| Compound | Space group | Functional | Remark | Formation enthalpy [eV atom⁻¹] | experiment |
|---|---|---|---|---|---|
| Fe2PtPd | P4/mmm | PBEsol | - | -0.14 | - |
| Sc2TiGeO7 | Cmc2_1, orthorhombic | PBE | - | -2.73 | - |
| ZnHg3SeTe3 | P4/mmm | PBEsol | - | -0.07 | - |
| GdScO3 | P3m1, trigonal | PBEsol | - | -3.52 | - |
| Al2AsSb | P-4m2, tetragonal | PBE | - | -0.29 | - |
| nickeline (NiAs) | P63/mmc | PBEsol | doubtful: it includes the strain energy of another functional's geometry | -0.31 | formation enthalpy = -73.3 kJ/mol (298.15 K) |
| HfZrCN | P2_1/m, monoclinic | MACE-MPA-0 (machine-learned potential) | - | -1.43 | - |
| KAg2SbS4 | I-42m | PET-OMAD-S (machine-learned potential) | - | -0.37 | - |
| In4GaSbAs4 | I4mm | r²SCAN | doubtful: it includes the strain energy of another functional's geometry | -0.07 | - |
| Sc2InPAs2 | P-6m2 | SevenNet-l3i5 (machine-learned potential) | - | -0.59 | - |
| CsRbBr2 | R-3m, rhombohedral | RPBE | - | -1.82 | - |
| Cd2SbNbAs4 | Pmm2, orthorhombic | PET-OMAD-S+D3(BJ) (machine-learned potential) | - | 0.21 | - |